Computed values

Within HSE06+D3, bismuth tellurium iodide (BiTeI) (P63mc) is found to have a cell volume per atom of 35.6 Å3/atom.